β-Ca
functional: DFT-r2SCAN
heat of formation: 0.02 eV/atom

RaCuMn₂O₆ (radium copper manganese oxide) (Cm)
functional: DFT-r2SCAN
maximum atomic magnetic moment μ_max: 2.49 μB
magnetic polarization J: 0.00 T
E(lowest non-FM order) − E(FM): -16 meV per magnetic atom

Li2NiO2F (Immm)
functional: r²SCAN+U
volumetric mass density: 4.08 g/cm3
signed distance to the hull of all other phases (positive above): 68 meV per atom

Al₃AsP₂ (Cmc2₁)
functional: G₀W₀@r²SCAN, before the exciton
computed fundamental gap from G0W0 without electron–hole interaction: 2.94 eV